Simulation summary

* gas-phase dissociative electron attachment e⁻ + BCl2(hmds) → BCl(hmds)⁻ (rearranged) + Cl, hmds: bis(trimethylsilyl)amido: B2GP-PLYP-D3(BJ)//ωB97X-D3(BJ) (remark: not checked against measurements) E_th (thermochemical, 0 K) 2.73 eV
* Ru substituting for one Si atom at a depth of 0.5 Å in Si/Ti-terminated C54-TiSi2(131), shortest axis a, longest axis c, ruthenium relaxes out of the lattice site: rev-vdW-DF2 (remark: a host atom moved far off its site) vertical offset of Ru above the highest atoms of the clean substrate -0.93 Å, off-centre displacement of the ruthenium atom 1.06 Å, Ru–Si nearest-neighbour distance 2.33 Å, Ru–Ti nearest-neighbour distance 2.47 Å, net Bader charge of Ru -1.44 e, maximum relaxation distance of any host atom 1.49 Å
* solid Cr(thd)2(bipy), molecular crystal, space group Pbcn, 4 formula units per primitive cell: rev-vdW-DF2 density 1.249 g/cm^3, shortest lattice parameter 11.809 Å, second-longest unit-cell edge 14.263 Å, largest lattice constant 18.151 Å
* amorphous gallium zinc oxide with an atomic Ga:Zn ratio of 2:1, Ga atom (bonded to 4 O; 2.36 Å from the defect) at interstitial H (charge -1; as a hydroxyl; nearest metals Zn at 2.3 Å, Ga at 2.4 Å, Ga at 2.5 Å, Ga at 2.7 Å and Ga at 2.8 Å): HSE06 on r²SCAN geometries (remark: such values missed their lab check; a learned potential made the glass; metals trap two of the electrons; includes a lasting rearrangement of the glass) nuclear quadrupole coupling constant C_Q of ⁷¹Ga -30.3 MHz